Computed values

According to r²SCAN with HSE06 band edges, antisite tellurium on the zinc sublattice in MoO7TeZn2 (P21) (Wyckoff position 2a (0.02, 0, 0.26)) (remark: further charges may be stable) has a transition level (4+/2+) above Ev of 0.87 eV, a transition level (4+/2+) below Ec of 3.93 eV, a transition level (2+/0) above Ev of 2.90 eV, a transition level (2+/0) below Ec of 1.90 eV, an acceptor level (0/-) above Ev of 3.77 eV and an acceptor level (0/-) below Ec of 1.02 eV.